First-principles data

| Crystal | Method | Remark | Result |
|---|---|---|---|
| amorphous Zr₀.₇Ti₀.₃O₂ on 4H-SiC | r2SCAN with hybrid band edges | a learned potential made the glass; this method failed a lab check: barrier for electrons | electron barrier -0.041 eV |
| Gd/AlGaSb₂ (110) Schottky junction | r2SCAN | - | interface energy -2.31 J/m² |